Q: What does HSE06 give for the F-for-O substitution in amorphous In-Ga oxide with 1 In to every 2 Ga (O site with Ga–O = 1.82 Å and In–O = 2.10, 2.21 Å before defect formation) (remark: a learned potential made the glass; not checked against measurements; one site in one model; includes a lasting rearrangement of the glass)?
A: The transition level (−/+) below Ec is -0.44 eV.

Task: estimate the LDA result for Ti-site co-substituted α-PbO2-type TiO2 (1 Nd + 1 Ta, 8-f.u. cell) (most stable configuration found, fully relaxed cell) (remark: the same calculation in r2SCAN+rVV10 missed its lab check; functionals give different forms of the rutile cell; the α-PbO2-type cell is partly reconstructed; these methods wrongly put other TiO2 phases below rutile; the α-PbO2-type cell's phonons weren't tested).
Answer: relative energy (rutile = 0) -178.1 meV per formula unit

Task: estimate the r2SCAN result for an In atom (with a share of the trapped electrons; neighbours O at 2.11, 2.11, 2.13 and 2.28 Å; nearest metal In at 3.11 Å; 2.1 Å from the defect) at an O vacancy (charge 0; the missing O was bonded to 2 In, 1 Ga and 1 Zn; nearest metals In at 1.9 Å, Zn at 2.0 Å, Ga at 2.0 Å, In at 2.1 Å and Zn at 3.3 Å) in glassy InGaZnO4 (remark: such values missed their lab check, which had only other elements; a learned potential made the glass).
Answer: ¹¹⁵In quadrupolar coupling constant C_Q -213 MHz and asymmetry ηQ of the quadrupole coupling tensor 0.06

Q: What does DD-r2SCAN give for a pair made of magnesium on the silicon site and an oxygen vacancy in α-quartz SiO2 [#154] (minimum-energy configuration at every charge state) (remark: not checked against measurements)?
A: The V_rel (q = 0) is 7.6 Å³, the rate of change of formation energy with (001) in-plane biaxial tensile strain at charge 0 is -32 meV/%, the strain derivative of the defect formation energy for uniaxial stress along [100] (tensile strain positive), charge state 0, minimum over defect orientations is -29 meV/% and the dE_f/dε for uniaxial stress ∥ [100] (ε > 0 in tension, q = 0, max. over orientations) is -5 meV/%.

Task: estimate the LDA result for wurtzite AlN co-doped with Mg (8.33% of cation sites) and Hf (8.33% of cation sites) ((0001)-oriented film at +3% biaxial strain, single Al40Mg4Hf4N48 special quasirandom structure, monodomain) (remark: not checked against measurements).
Answer: 33 component of the piezoelectric stress tensor e 3.06 C m⁻², 31 component of the piezoelectric stress tensor e -0.62 C m⁻², 15 component of the piezoelectric stress tensor e -0.15 C m⁻² and effective e31 of a clamped film -2.54 C m⁻²

Task: estimate the HSE06 result for interstitial F in amorphous In-Ga-Zn-O with an In:Ga:Zn atomic ratio of 10:1:1 (fluoride site at q = -1, F–In bond lengths 2.03 and 2.08 Å, Fermi level at the CBM, referenced to ½F2) (remark: a learned potential made the glass; not checked against measurements; one site in one model).
Answer: E_form, charge state -1 -2.74 eV

Task: estimate the ωB97M-V without VV10//ωB97X-D3(BJ) result for gaseous GeMe(CF3) (name: methyl(trifluoromethyl)germanium).
Answer: permanent dipole moment 2.75 D

Q: What does r2SCAN+rVV10 give for the reaction Si-O + HF → Si-F + H-O of one molecule with one Si-O bond in amorphous carbon-doped silicon oxide (SiCOH) with a methyl/Si molar ratio of one third (represented by Si30C10O55H30) (attack at the Si of one SiO4 unit, 1.62 Å bond taken as typical, leaving O shared by 2 Si with a bridging angle of 132°) (remark: the glass is a bond-switching model; the highest of 2 saddles)?
A: The theoretical Eg (Γ point, TS) is 6.12 eV.

Task: estimate the PBE0-D3(BJ)//ωB97X-D3(BJ) result for gaseous La(NH2) (name: amidolanthanum) (remark: not checked against measurements).
Answer: adiabatic IP 5.22 eV, vertical electron affinity EA_v 0.48 eV, adiabatic electron affinity Eea 0.51 eV and first VDE of the corresponding monoanion 0.58 eV

Q: What does ωB97M-V//r2SCAN+rVV10 give for the reaction PH3(g) + H* → PH2* + H2(g) (exchange with a surface group; the two bonds swap partners) at a surface Si atom on H-passivated Si0.75Ge0.25(001)-(2×1) strained to the Si lattice constant (−1.0%) (in-plane supercell area 2.36 nm²) (remark: not checked against measurements; one random arrangement of the alloy)?
A: The binding energy before reaction (negative if bound) is -0.28 eV, the E(separated products) − E(separated reactants) is -0.21 eV, the E_rxn with the gaseous product still adsorbed, relative to the separated reactants is -0.25 eV and the E_des of the gaseous product is 0.04 eV.

Q: What does LAK on r2SCAN geometries give for niobium-doped R3m InGaZnO4 with a dopant concentration of 1.4×10²¹ cm⁻³ (11.1% of the gallium sites) (gallium and zinc occupying different crystal layers, neutral dopant superlattice, r2SCAN cell parameters of the undoped host, site symmetry m (Cs), SOC excluded) (remark: not checked against measurements; another form is close in energy, and other methods may prefer it)?
A: The EF relative to the CB edge (undoped host, rigid bands, equal number of added electrons) is 1.309 eV and the Fermi-level density of states N(EF) for the same number of electrons in rigid host bands is 2.1e+21 per eV per cm³.

Task: estimate the r2SCAN+rVV10 result for antipolar orthorhombic (Pbca) HfO2 with Ce on 6.25% of the cation sites (clamped to the polar phase's (111) plane at 0% biaxial strain, in its own lowest orientation, one quasi-random Hf30Ce2O64 cell) (remark: not checked against measurements).
Answer: shortest axis of the pseudocubic unit cell 5.034 angstrom, intermediate pseudocubic lattice constant 5.072 angstrom and maximum pseudocubic lattice parameter 5.240 angstrom